Calculated properties

1. LaSmSb in I4/mmm: r2SCAN density 7.40 g/cm³, energy above competing phases 13 meV/atom, states at Fermi level 0.86 per eV per atom
2. Zr$_{6}$RuSi$_{2}$ in I4/m: r2SCAN net moment 0.00 μB per atom
3. Ba4Pa2O9 in P63/mmc: r2SCAN energy of formation -3.32 eV per atom
4. K$_{3}$Na$_{2}$Se$_{4}$I in R-3m: HSE06, on r2SCAN+rVV10's cells HSE06 gap's slope with pressure 3.1 meV per GPa